{"formula": "Ti₆W₃Co₂Ni", "sg": "Cmmm, no. 65", "xc": "HSE06", "remark": "doubtful: the cells may be in different spin or electronic states, so their differences needn't come from the stated change", "bulk modulus B0 [GPa]": 192}
{"formula": "InAlS2", "sg": "Ima2", "xc": "PET-MAD-S 1.6 (machine-learned potential)", "bulk modulus B0 [GPa]": 35}